{"compound": "MgMo3Se4", "space_group": "P1", "method": "r2SCAN meta-GGA", "B_0 [GPa]": 68}
{"compound": "orthorhombic Ni2GaSb", "space_group": "Cmcm, orthorhombic", "method": "r2SCAN meta-GGA", "B_0 [GPa]": 133}
{"compound": "AlV2O4", "space_group": "Pmma", "method": "r2SCAN+U", "B_0 [GPa]": 191}
{"compound": "cubic MgCo2O4", "space_group": "Fd-3m, cubic", "method": "r2SCAN+U", "B_0 [GPa]": 215}
{"compound": "orthorhombic Ti3Sn2O8", "space_group": "Pbam, orthorhombic", "method": "r2SCAN meta-GGA", "B_0 [GPa]": 30}
{"compound": "cubic LaBe12Si", "space_group": "Fm-3c, cubic", "method": "r2SCAN meta-GGA", "B_0 [GPa]": 109}
{"compound": "tetragonal Na2Zn11S12", "space_group": "P-4m2, tetragonal", "method": "r2SCAN meta-GGA", "B_0 [GPa]": 71}
{"compound": "hexagonal Zr3Ti2Si3", "space_group": "P6_3/mcm, hexagonal", "method": "r2SCAN meta-GGA", "B_0 [GPa]": 139}
{"compound": "MgMoO4", "space_group": "P-1", "method": "r2SCAN+rVV10", "B_0 [GPa]": 71}
{"compound": "rhombohedral HgZrO3", "space_group": "R-3c, rhombohedral", "method": "r2SCAN meta-GGA", "B_0 [GPa]": 181}
{"compound": "In2SeS2", "space_group": "Fddd", "method": "r2SCAN meta-GGA", "B_0 [GPa]": 50}
{"compound": "orthorhombic NaTlTa2O7", "space_group": "Imma, orthorhombic", "method": "r2SCAN+rVV10", "B_0 [GPa]": 155}